Relaxed structures from a DFT study of atomic C adsorbed on Al/Cu-terminated θ-CuAl2(101)

They can include metastable forms and reference structures, such as a clean host or a free molecule. Learned potentials proposed many of the starting structures, and made any amorphous part.

A slab (Al48CCu24), relaxed in rev-vdW-DF2 with the first 30 atoms held:
73
Lattice="12.0884 0 0 -3.0221 11.6434 0 0 0 20" pbc="T T F"
Al 3.979 2.763 6
Al 10.023 2.763 6
Al 0.957 6.644 6
Al 7.001 6.644 6
Al -2.065 10.525 6
Al 3.979 10.525 6
Cu 0 1.254 6.348
Cu 6.044 1.254 6.348
Cu 3.022 5.135 6.348
Cu 9.066 5.135 6.348
Cu 0 9.016 6.348
Cu 6.044 9.016 6.348
Al 0.957 3.626 6.696
Al 7.001 3.626 6.696
Al 3.979 7.507 6.696
Al 10.023 7.507 6.696
Al 0.957 11.388 6.696
Al 7.001 11.388 6.696
Al 2.065 1.235 7.896
Al 8.11 1.235 7.896
Al -0.957 5.116 7.896
Al 5.088 5.116 7.896
Al 2.065 8.997 7.896
Al 8.11 8.997 7.896
Cu 3.022 3.607 8.244
Cu 9.066 3.607 8.244
Cu 0 7.488 8.244
Cu 6.044 7.488 8.244
Cu 3.022 11.369 8.244
Cu 9.066 11.369 8.244
Al 5.092 2.089 8.576
Al 2.027 5.972 8.554
Al 8.074 5.961 8.59
Al -0.983 9.849 8.579
Al 5.076 9.85 8.576
Al 11.185 2.128 8.66
Al 7.016 3.561 9.747
Al 3.957 7.428 9.728
Al 9.993 7.476 9.742
Al 7.021 11.348 9.749
Al 0.988 11.254 9.754
Al 1.076 3.638 9.87
Cu 3.075 1.923 10.06
Cu 5.968 5.886 10.137
Cu -0.082 5.968 10.134
Cu 3.037 9.784 10.149
Cu 9.069 2.044 10.15
Cu 9.047 9.83 10.154
Al 0.963 8.3 10.44
Al 0.992 0.509 10.503
Al 7.018 0.49 10.506
Al 10.029 4.363 10.537
Al 7.01 8.25 10.492
Al 3.823 4.302 10.699
Al -0.998 9.742 11.624
Al 5.048 1.956 11.67
Al 11.116 1.994 11.692
C 2.04 4.207 11.713
Al 8.047 5.868 11.652
Al 5.063 9.757 11.667
Al 1.817 6.148 11.908
Cu 3.083 0.377 12.041
Cu 9.093 0.429 12.031
Cu 6.004 4.31 12.019
Cu 9.071 8.196 12.018
Cu -0.018 4.333 12.08
Cu 3.081 8.188 12.052
Al 7.704 2.543 12.32
Al -1.371 6.438 12.342
Al 4.95 6.656 12.335
Al 7.73 10.31 12.34
Al 1.672 10.228 12.355
Al 1.87 2.416 12.507

A slab (Al48CCu24), relaxed in rev-vdW-DF2 with the first 30 atoms held:
73
Lattice="12.0884 0 0 -3.0221 11.6434 0 0 0 20" pbc="T T F"
Al 3.979 2.763 6
Al 10.023 2.763 6
Al 0.957 6.644 6
Al 7.001 6.644 6
Al -2.065 10.525 6
Al 3.979 10.525 6
Cu 0 1.254 6.348
Cu 6.044 1.254 6.348
Cu 3.022 5.135 6.348
Cu 9.066 5.135 6.348
Cu 0 9.016 6.348
Cu 6.044 9.016 6.348
Al 0.957 3.626 6.696
Al 7.001 3.626 6.696
Al 3.979 7.507 6.696
Al 10.023 7.507 6.696
Al 0.957 11.388 6.696
Al 7.001 11.388 6.696
Al 2.065 1.235 7.896
Al 8.11 1.235 7.896
Al -0.957 5.116 7.896
Al 5.088 5.116 7.896
Al 2.065 8.997 7.896
Al 8.11 8.997 7.896
Cu 3.022 3.607 8.244
Cu 9.066 3.607 8.244
Cu 0 7.488 8.244
Cu 6.044 7.488 8.244
Cu 3.022 11.369 8.244
Cu 9.066 11.369 8.244
Al 5.085 2.106 8.576
Al 11.104 2.086 8.583
Al 2.055 5.947 8.575
Al 8.082 5.956 8.614
Al -0.973 9.851 8.583
Al 5.071 9.853 8.601
Al 0.96 3.537 9.731
Al 0.96 11.368 9.733
Al 7.009 3.585 9.761
Al 10.025 7.42 9.784
Al 3.977 7.474 9.762
Al 7.035 11.322 9.774
Cu 3.019 2.049 10.14
Cu 9.059 2.045 10.142
Cu -0.003 5.879 10.106
Cu 6.009 5.955 10.173
Cu 3.005 9.824 10.183
Cu 9.092 9.799 10.171
Al 1.014 8.233 10.328
Al 0.977 0.518 10.509
Al 7.017 0.512 10.507
Al 4.065 4.327 10.475
Al 10.018 4.42 10.526
Al 7.008 8.251 10.54
Al 11.093 2.046 11.634
Al 2.054 5.7 11.647
Al 5.07 1.989 11.662
Al 8.128 5.895 11.675
Al 5 9.744 11.68
Al -1.041 9.816 11.878
Cu 9.105 0.416 12.024
Cu 3.035 0.481 12.037
Cu 6.088 4.325 12.047
Cu -0.004 4.388 12.046
Cu 9.137 8.158 12.045
Cu 2.861 8.12 12.081
Al 7.737 2.534 12.331
Al 1.662 2.582 12.327
Al 4.645 6.413 12.333
C 0.574 8.557 12.256
Al -0.678 6.995 12.36
Al 7.681 10.222 12.386
Al 1.582 10.302 12.351

A slab (Al48CCu24), relaxed in rev-vdW-DF2 with the first 30 atoms held:
73
Lattice="12.0884 0 0 -3.0221 11.6434 0 0 0 20" pbc="T T F"
Al 3.979 2.763 6
Al 10.023 2.763 6
Al 0.957 6.644 6
Al 7.001 6.644 6
Al -2.065 10.525 6
Al 3.979 10.525 6
Cu 0 1.254 6.348
Cu 6.044 1.254 6.348
Cu 3.022 5.135 6.348
Cu 9.066 5.135 6.348
Cu 0 9.016 6.348
Cu 6.044 9.016 6.348
Al 0.957 3.626 6.696
Al 7.001 3.626 6.696
Al 3.979 7.507 6.696
Al 10.023 7.507 6.696
Al 0.957 11.388 6.696
Al 7.001 11.388 6.696
Al 2.065 1.235 7.896
Al 8.11 1.235 7.896
Al -0.957 5.116 7.896
Al 5.088 5.116 7.896
Al 2.065 8.997 7.896
Al 8.11 8.997 7.896
Cu 3.022 3.607 8.244
Cu 9.066 3.607 8.244
Cu 0 7.488 8.244
Cu 6.044 7.488 8.244
Cu 3.022 11.369 8.244
Cu 9.066 11.369 8.244
Al 4.991 9.807 8.513
Al 5.096 2.11 8.59
Al 11.109 2.08 8.594
Al 2.054 5.968 8.575
Al 8.092 5.955 8.583
Al -0.89 9.87 8.552
Al 10.058 7.393 9.746
Al 6.968 11.283 9.702
Al 0.978 3.547 9.753
Al 7.038 3.595 9.795
Al 3.991 7.458 9.77
Al 0.99 11.361 9.77
Cu 9.062 2.019 10.144
Cu 3.028 2.052 10.141
Cu 0.003 5.886 10.144
Cu 2.975 9.794 10.119
Cu 9.21 9.758 10.051
Cu 6.056 6.003 10.201
Al 1.02 0.501 10.473
Al 6.919 0.554 10.466
Al 10.039 4.345 10.514
Al 4.035 4.383 10.489
Al 0.934 8.229 10.54
Al 7.113 8.358 10.559
C 6.618 10.14 11.422
Al 8.112 5.945 11.626
Al 11.089 1.938 11.701
Al 5.033 2.044 11.685
Al 2.002 5.807 11.664
Al -0.969 9.823 11.72
Al 4.723 9.757 11.81
Cu 9.009 0.385 12.021
Cu 3.084 0.453 12.041
Cu 0.022 4.225 12.028
Cu 6.112 4.325 12.045
Cu 9.261 8.182 12.024
Cu 2.97 8.124 12.07
Al 1.737 2.54 12.366
Al 7.686 2.454 12.361
Al -1.315 6.302 12.375
Al 4.634 6.352 12.362
Al 1.683 10.284 12.362
Al 8.313 10.624 12.354

A slab (Al48CCu24), relaxed in rev-vdW-DF2 with the first 30 atoms held:
73
Lattice="12.0884 0 0 -3.0221 11.6434 0 0 0 20" pbc="T T F"
Al 3.979 2.763 6
Al 10.023 2.763 6
Al 0.957 6.644 6
Al 7.001 6.644 6
Al -2.065 10.525 6
Al 3.979 10.525 6
Cu 0 1.254 6.348
Cu 6.044 1.254 6.348
Cu 3.022 5.135 6.348
Cu 9.066 5.135 6.348
Cu 0 9.016 6.348
Cu 6.044 9.016 6.348
Al 0.957 3.626 6.696
Al 7.001 3.626 6.696
Al 3.979 7.507 6.696
Al 10.023 7.507 6.696
Al 0.957 11.388 6.696
Al 7.001 11.388 6.696
Al 2.065 1.235 7.896
Al 8.11 1.235 7.896
Al -0.957 5.116 7.896
Al 5.088 5.116 7.896
Al 2.065 8.997 7.896
Al 8.11 8.997 7.896
Cu 3.022 3.607 8.244
Cu 9.066 3.607 8.244
Cu 0 7.488 8.244
Cu 6.044 7.488 8.244
Cu 3.022 11.369 8.244
Cu 9.066 11.369 8.244
Al 5.04 2.065 8.598
Al 11.147 2.1 8.582
Al 2.059 5.958 8.586
Al 8.099 5.961 8.578
Al 5.06 9.843 8.59
Al -0.969 9.851 8.586
Al 0.973 3.57 9.741
Al 6.986 3.577 9.736
Al 10.045 7.413 9.726
Al 6.984 11.381 9.714
Al 3.999 7.438 9.753
Al 0.949 11.307 9.782
Cu 9.052 2.094 10.128
Cu 0.023 5.927 10.133
Cu 6.054 5.944 10.14
Cu 9.022 9.74 10.065
Cu 3.002 9.805 10.145
Cu 2.974 2 10.178
Al 7.018 0.529 10.483
Al 4.002 4.378 10.493
Al 10.055 4.416 10.483
Al 0.971 8.261 10.519
Al 6.989 8.285 10.531
Al 0.903 0.27 10.888
Al 11.091 2.041 11.626
Al 5.112 2.081 11.614
Al 2.051 5.87 11.643
Al 8.114 5.921 11.63
Al 5.072 9.827 11.679
Cu 9.033 0.53 12.016
Cu 0.042 4.323 12.023
Cu 6.097 4.362 12.027
Cu 3.099 8.192 12.029
Cu 9.137 8.221 12.034
C -2.539 10.248 12.047
Cu 3.215 0.482 12.101
Al -0.714 9.637 12.096
Al 1.677 2.547 12.329
Al 7.77 2.636 12.345
Al -1.278 6.439 12.331
Al 4.7 6.392 12.348
Al 1.88 10.373 12.382
Al 7.715 10.619 12.448
